At the LAK level, Cu3Au-type ScIr3 (remark: not checked against measurements) shows a specific Sharvin conductance, (001) plane of 1.19 ×10¹⁵ S/m², a specific Sharvin conductance, (110) plane of 1.18 ×10¹⁵ S/m², a specific Sharvin conductance, (111) plane of 1.17 ×10¹⁵ S/m² and a direction-averaged specific Sharvin conductance of 1.18 ×10¹⁵ S/m². At the r²SCAN level, HfPtGa (space group P-62c) (r2SCAN-relaxed structure) shows a specific Sharvin conductance, (0001) plane of 0.303 ×10¹⁵ S/m², a specific Sharvin conductance, (10-10) plane of 0.115 ×10¹⁵ S/m², a specific Sharvin conductance, (11-20) plane of 0.120 ×10¹⁵ S/m² and a specific Sharvin conductance, (10-11) plane of 0.216 ×10¹⁵ S/m². According to GGA-PBEsol, cuprostibite (dicopper antimonide) (remark: not checked against measurements) has a specific Sharvin conductance, (001) plane of 0.613 ×10¹⁵ S/m², a specific Sharvin conductance, (100) plane of 0.714 ×10¹⁵ S/m², a specific Sharvin conductance, (110) plane of 0.695 ×10¹⁵ S/m², a specific Sharvin conductance, (101) plane of 0.677 ×10¹⁵ S/m², a specific Sharvin conductance, (111) plane of 0.680 ×10¹⁵ S/m² and a direction-averaged specific Sharvin conductance of 0.675 ×10¹⁵ S/m². At the GGA-PBEsol level, C49 hafnium disilicide (r2SCAN cell and atomic positions, with b > a > c) shows a specific Sharvin conductance, (111) plane of 0.386 ×10¹⁵ S/m². According to r²SCAN, hcp cadmium (r2SCAN-relaxed structure) has a specific Sharvin conductance, (0001) plane of 0.573 ×10¹⁵ S/m², a specific Sharvin conductance, (10-10) plane of 0.571 ×10¹⁵ S/m², a specific Sharvin conductance, (11-20) plane of 0.615 ×10¹⁵ S/m² and a specific Sharvin conductance, (10-11) plane of 0.599 ×10¹⁵ S/m². At the r²SCAN + spin-orbit coupling level, KPb2 (space group P63/mmc) (r2SCAN structure) shows a specific Sharvin conductance, (0001) plane of 0.267 ×10¹⁵ S/m², a specific Sharvin conductance, (10-10) plane of 0.255 ×10¹⁵ S/m², a specific Sharvin conductance, (11-20) plane of 0.262 ×10¹⁵ S/m² and a specific Sharvin conductance, (10-11) plane of 0.277 ×10¹⁵ S/m². At the r²SCAN + spin-orbit coupling level, SrPb3 (space group Pm-3m) (r2SCAN-relaxed structure) (remark: the lattice has imaginary phonons at 295 K in one or more functionals) shows a specific Sharvin conductance, (001) plane of 0.226 ×10¹⁵ S/m², a specific Sharvin conductance, (110) plane of 0.248 ×10¹⁵ S/m² and a specific Sharvin conductance, (111) plane of 0.252 ×10¹⁵ S/m². At the LAK level, AuGa (space group Pnma) (structure optimized with r2SCAN, axes chosen so that c > a > b) shows a specific Sharvin conductance, (001) plane of 0.422 ×10¹⁵ S/m², a specific Sharvin conductance, (100) plane of 0.689 ×10¹⁵ S/m², a specific Sharvin conductance, (010) plane of 0.492 ×10¹⁵ S/m², a specific Sharvin conductance, (110) plane of 0.577 ×10¹⁵ S/m², a specific Sharvin conductance, (101) plane of 0.608 ×10¹⁵ S/m² and a specific Sharvin conductance, (011) plane of 0.499 ×10¹⁵ S/m². According to GGA-PBEsol, Mo (space group Im-3m) (r2SCAN structure) has a specific Sharvin conductance, (001) plane of 1.27 ×10¹⁵ S/m², a specific Sharvin conductance, (110) plane of 1.20 ×10¹⁵ S/m² and a specific Sharvin conductance, (111) plane of 1.25 ×10¹⁵ S/m². According to HSE, shandite-type Rh3Pb2Se2 (r2SCAN-relaxed structure) has a specific Sharvin conductance, (0001) plane of 0.235 ×10¹⁵ S/m², a specific Sharvin conductance, (10-10) plane of 0.258 ×10¹⁵ S/m², a specific Sharvin conductance, (11-20) plane of 0.257 ×10¹⁵ S/m² and a specific Sharvin conductance, (10-11) plane of 0.260 ×10¹⁵ S/m². At the LAK level, CaPd2Ge2 (space group I4/mmm) (r2SCAN-relaxed structure) shows a specific Sharvin conductance, (001) plane of 0.637 ×10¹⁵ S/m², a specific Sharvin conductance, (100) plane of 0.671 ×10¹⁵ S/m², a specific Sharvin conductance, (110) plane of 0.659 ×10¹⁵ S/m², a specific Sharvin conductance, (101) plane of 0.678 ×10¹⁵ S/m² and a specific Sharvin conductance, (111) plane of 0.673 ×10¹⁵ S/m². According to GGA-PBEsol, Y3Cu4Si4 (space group Immm) (crystal structure from r²SCAN, cell edges a, b, c in order of increasing length) has a specific Sharvin conductance, (111) plane of 0.302 ×10¹⁵ S/m².